Simulation summary

Formula  Space group  Case  Functional  Result
monoclinic HfO₂  -  Cr_Hf center  HSE  Cr–O nearest-neighbour bond length for charge +2 1.62 Å; off-centre displacement of the Cr atom at charge +2 0.25 Å; Cr–O nearest-neighbour bond length for charge +1 1.63 Å; off-centre displacement of the Cr atom at charge +1 0.28 Å; Cr–O nearest-neighbour bond length for charge 0 1.79 Å; off-centre displacement of the Cr atom at charge 0 0.27 Å
ZnO  -  Cr_Zn center  r²SCAN  Cr–O nearest-neighbour bond length for charge +2 1.79 Å; off-centre displacement of the Cr atom at charge +2 0.02 Å; Cr–O nearest-neighbour bond length for charge +1 1.89 Å; off-centre displacement of the Cr atom at charge +1 0.08 Å
Si2ON2  Cmc21  interstitial Cr  HSE  Cr–O nearest-neighbour bond length for charge +2 2.11 Å; Cr–O nearest-neighbour bond length for charge +1 2.25 Å; Cr–O nearest-neighbour bond length for charge -1 2.28 Å; Cr–N nearest-neighbour bond length for charge -3 2.01 Å
β-Ga2O3  C2/m  interstitial Cr  HSE  Cr–O nearest-neighbour bond length for charge +4 1.77 Å; Cr–O nearest-neighbour bond length for charge +3 1.89 Å; Cr–O nearest-neighbour bond length for charge +2 1.89 Å; Cr–O nearest-neighbour bond length for charge +1 1.90 Å; Cr–O nearest-neighbour bond length for charge 0 1.96 Å